{"compound": "MoSi2", "space_group": "I4/mmm, tetragonal", "system": "isolated [100] nanowire with a diameter of 1.65 nm, made, 51-atom Mo17Si34 repeat unit", "method": "r²SCAN", "share of the bulk's bonds lost in the ideal cut (bonds of up to 3.13 Å) [%]": 16, "share of undercoordinated atoms in the ideal cut [%]": 45}
{"compound": "TaN", "space_group": "P-6m2, hexagonal", "system": "isolated [0001] nanowire with a diameter of 0.87 nm, made, 16-atom Ta8N8 repeat unit", "method": "r²SCAN", "share of the bulk's bonds lost in the ideal cut (bonds of up to 2.67 Å) [%]": 21, "share of undercoordinated atoms in the ideal cut [%]": 62}